Calculated properties

orthorhombic ordered FeAs0.5Sb0.5 [No. 38], (001) in-plane biaxial strain of +3%
functional: r²SCAN
average DOS within approximately ±0.4 eV of the Fermi level: 0.713 states/eV per atom
spin polarisation of the electronic states near the Fermi level: -38.42 %
maximum local spin moment: 2.304 μB

SrPdO2 [P4/mmm]
functional: AM05
remark: doubtful
average DOS within approximately ±0.4 eV of the Fermi level: 0.453 states/eV per atom

HfZr2N3 [Cmcm]
functional: GGA-PBE
remark: doubtful
average DOS within approximately ±0.4 eV of the Fermi level: 0.306 states/eV per atom

rhombohedral CoIr [No. 166], (0001) in-plane biaxial strain of -0.8%
functional: GGA-PBE
average DOS within approximately ±0.4 eV of the Fermi level: 1.246 states/eV per atom
maximum local spin moment: 1.474 μB